Computed values

MgRh$_{4}$Ga$_{3}$ in #47 / DFT-r2SCAN / mean Bader charge (Mg): 1.61 e / mean Bader charge (Rh): -0.86 e / mean Bader charge (Ga): 0.61 e
Ca$_{2}$PaScP$_{4}$ in #10 / DFT-r2SCAN / computed band gap: 0.61 eV
Ba$_{3}$Au$_{4}$Si$_{4}$ in #12 / DFT-r2SCAN / interband ε2 (0.5 eV): 49 / interband ε2 (0.75 eV): 32 / interband ε2 (1 eV): 28 / interband ε2 (1.25 eV): 21 / interband ε2 (1.5 eV): 16 / interband ε2 (2 eV): 11
InAlO$_{3}$ in #62 / DFT-r2SCAN / elastic constant (C44): 123 GPa / elastic constant (C55): 98.4 GPa / elastic constant (C66): 137 GPa
ordered Ba$_{2}$CrW$_{0.5}$Mo$_{0.5}$O$_{6}$ in #166 / r²SCAN+U / hole mass (in the ab plane): 1.6 m_e
La$_{3}$RuSn in #2 / DFT-r2SCAN / nearest neighbours (La–Ru): 2.53 Å / nearest neighbours (Ru–Sn): 2.89 Å
Ba2MgSn6 in P-3m1 / DFT-r2SCAN / interband ε2 (3 eV): 16 / interband ε2 (5 eV): 4.7
BaCaMn$_{2}$O$_{5}$ in #123 / r²SCAN+U / electron effective mass: 1.10 m_e
Cs$_{2}$NaTlSb$_{2}$ in #72 / r²SCAN+rVV10 / distance to the next valence band: 0.11 eV
BaRh(BO$_{3}$)$_{2}$ in #148 / DFT-r2SCAN / largest spin moment within a sphere: 0.50 μB
La$_{2}$Y$_{4}$Sn$_{3}$O$_{2}$ in #139 / DFT-r2SCAN / electrons per atom (filled shells, La 5d): 1.9 / band centre from the Fermi level (filled shells, La 5d): -2.01 eV / electrons per atom (filled shells, La 4f): 0.1 / band centre from the Fermi level (filled shells, La 4f): -1.68 eV / electrons per atom (filled shells, Y 4d): 1.8 / band centre from the Fermi level (filled shells, Y 4d): -2.88 eV
YPt$_{2}$In$_{2}$ in #164 / DFT-r2SCAN / width of hyperbolic range: 0.00 eV / mean interband ε2 from 800 to 2500 nm: 15
HfTi$_{4}$Ni in #123 / DFT-r2SCAN / plasma frequency: 3.62 eV / rms Fermi velocity: 2.84 ×10⁵ m/s / resistivity times mean free path: 11.3 ×10⁻¹⁶ Ω m² / lowest plasma frequency: 3.11 eV / highest plasma frequency: 3.85 eV / resistivity times mean free path along best axis: 9.87 ×10⁻¹⁶ Ω m²
K$_{2}$BaBiH in #123 / r²SCAN+rVV10 / formation energy: -0.68 eV/atom
Sr$_{2}$PdAu$_{3}$Bi$_{4}$ in #115 / r²SCAN+rVV10 / reflectance (450 nm): 48 % / reflectance (550 nm): 49 % / reflectance (633 nm): 50 % / reflectance (650 nm): 51 %
CsNa$_{2}$Hg$_{2}$F$_{7}$ in #139 / DFT-r2SCAN / volume: 16.7 Å³/atom